DFT results

MACE-MPA-0 (machine-learned potential) run on cubic MgSc2S4 (space group Fd-3m) finished: E_form = -1.79 eV/atom
r²SCAN+D3(BJ)-ATM run on monoclinic HfZr2TiSi4 (space group Pm), neutral vacancy on the Si sublattice (site 1 of 4), 32-atom cell finished: electronic DOS in a window of about ±0.4 eV centered on the Fermi energy = 0.437 states/eV per atom
PBE+D3 run on orthorhombic InGa2Al2Sb5 (space group Imm2) finished: calculated band-gap energy = 0.19 eV
SevenNet-0 (machine-learned potential) run on In3NPAs (space group Imm2) finished: cell volume per atom = 23.5 Å³/atom
BLYP run on Pb6S5Se (space group P2/m), (110) surface, 11.1 Å film finished: electron affinity χ = 3.59 eV
GGA-PBEsol run on Zr3SeS5, two-dimensional crystal finished: E_form = -1.53 eV/atom
r²SCAN run on hexagonal BeF2 (space group P6_222) finished: E_form = -3.51 eV/atom [experimental value: BeF2 (quartz type, P3121): formation enthalpy -1026.8 kJ/mol (298 K)]
GGA-PBEsol run on B1 PbS finished: a-axis length = 5.897 Å [experimental value: a = 5.94 Å (cubic)]
HSE06@PBE run on thortveitite-type Mg2P2O7 finished: calculated lowest direct band-gap energy E_dir = 7.608 eV
GGA-PBE run on (010) monoclinic Au3In2Sb surface (space group C2/m), 10.5 Å film finished: workfunction = 4.08 eV
GGA-PBE run on rhombohedral InGa4P2As3 (space group R3m), Pb replacing In, 1 in 4 finished: a-axis length = 4.071 Å, c-axis lattice parameter = 50.12 Å, mean distance between the dopant and its 4 nearest neighbours = 2.723 Å, atomic volume change ΔΩ/Ω0 = 1.283 %
PW91 run on HfTiSi2 (space group Pmn21), (100) surface, 5.6 Å film finished: workfunction = 3.97 eV
HSEsol run on Ba2SnPbO6, (100) film, about 9 Å thick finished: calculated lowest direct band-gap energy E_dir = 1.765 eV
LDA run on orthorhombic Sc2InGa2N5 (space group Imm2) finished: average electron effective mass = 0.34 mₑ
GGA-PBEsol run on (010) monoclinic LaTaO4 surface (space group P2/c), 11.3 Å film finished: electron affinity χ = 2.98 eV
LDA run on rhombohedral V3BiSb (space group R-3m) finished: E_form = 0.03 eV/atom
rev-vdW-DF2 run on trigonal NbWS3Te (space group P3m1), Sb replacing Nb, 1 in 4 (remark: doubtful: it includes the strain energy of another functional's geometry) finished: substitution energy = 3.45 eV
LDA run on monoclinic HfZr3Se2S6 (space group C2) finished: calculated band-gap energy = 0.00 eV
PBE+D3(BJ) run on monoclinic Se2S (space group C2) finished: cell volume per atom = 23.9 Å³/atom
GGA-PBEsol run on PdAuSn8 (space group C222), (010) surface, 5.8 Å film finished: workfunction = 4.17 eV
GGA-PBE run on (010) orthorhombic Mg2CdZnO4 surface (space group Amm2), 4.0 Å film finished: surface energy per unit area = 2.82 J/m2
GGA-PBEsol run on orthorhombic TiNbAl4 (space group Amm2) finished: electronic DOS in a window of about ±0.2 eV centered on the Fermi energy = 0.641 states/eV per atom
r²SCAN+D3(BJ) run on hexagonal ordered InTe0.5Se0.5 (space group P6_3mc) finished: a-axis length = 4.171 Å, c-axis lattice parameter = 17.52 Å
PET-OMAD-S (machine-learned potential) run on monoclinic Hf3Zr3SiC2N3 (space group Cm) finished: bulk elastic modulus = 202 GPa